Simulation summary

| formula | space group | system | functional | remark | result |
|---|---|---|---|---|---|
| FeB-type TiSi | - | uniaxial strain ε = +1% along [010] | PET-OMat-S (machine-learned potential) | - | volume 15.0 Å³/atom |
| TaN | P-6m2 | on the lattice of WN | DFT (PBEsol) | - | elastic constant C33 953.3 GPa; elastic constant C44 301.1 GPa |
| Na6PBi | R-3m | +1.2% biaxial strain in the (0001) plane | DFT (PBEsol) | - | volume 24.7 Å³/atom |
| orthorhombic SnInNi | Amm2, no. 38 | - | DFT (PBEsol) | - | density 8.545 g/cm³; mean distance to the nearest neighbour 2.705 Å; lattice constant a 3.006 Å; lattice constant b 3.135 Å; lattice constant c 12.05 Å; mean distance from the Ni site to its 12 nearest neighbours 2.831 Å |
| K2ReCl3Br3 | R3m | - | MACE-MPA-0 (machine-learned potential) | - | energy of formation -1.28 eV/atom |
| Sr2CrReO6 | Fm-3m | - | DFT (PBEsol) | doubtful | density of states within about 0.2 eV of the Fermi level 0.514 states/eV per atom |
| orthorhombic SnInAg$_2$ | Cmmm, no. 65 | - | PET-MAD-S 1.6 (machine-learned potential) | - | volume 20.9 Å³/atom |
| Cu3Al | P4/mmm | - | r2SCAN meta-GGA | - | density of states within about 0.2 eV of the Fermi level 0.283 states/eV per atom; mean Fermi velocity 11.21 10⁵ m/s |
| orthorhombic Ti$_3$SiO$_8$ | Cmmm, no. 65 | under +1.2% shear between [010] and [100] | rigid-ion Morse (force field) | - | energy relative to the unstrained cell 0.491 meV/atom; shear stress 1.332 GPa |
| rhombohedral Sn$_3$S$_2$Se$_4$ | R3, no. 146 | under 1.5 GPa pressure | GW (G₀W₀@PBE) | - | calculated smallest direct gap 1.268 eV |
| tetragonal Al$_3$Sb$_2$P | I$\bar{4}$m2, no. 119 | - | PET-OMat-S (machine-learned potential) | - | volume 26.8 Å³/atom |
| trigonal Al$_2$InSb$_2$As | P3m1, no. 156 | - | PET-OMat-S (machine-learned potential) | without LO-TO splitting | top optical phonon 341 cm-1 |